hydroxylated (101) surface of α-cristobalite SiO₂, 4.9 OH nm⁻², all single silanols, reaction O-H* + SbBr3 → O-SbBr2* + HBr (first ligand exchange), 1.63 nm² cell
functional: r²SCAN+rVV10
Sb-O bond length of the newly formed bond in the product: 1.93 Å

o-hafnium oxide (Pca2₁, No. 29), defect pair of strontium incorporated on the hafnium sublattice and a missing oxygen atom, charge +1, spin 1/2, on the O site with 3 Hf at a mean 2.10 Å, about C1 symmetry, nucleus: O with 3 Hf at 2.10 to 2.19 Å and 1 O at 2.19 Å, 2.19 Å from the atom with the most spin
functional: r²SCAN on HSE06 geometries
remark: this charge is never the stable one; the electron may be partly the host's own
¹⁷O CQ: -6.50 MHz
spin-up minus spin-down electron count in the atom's Voronoi cell: 0.439 electrons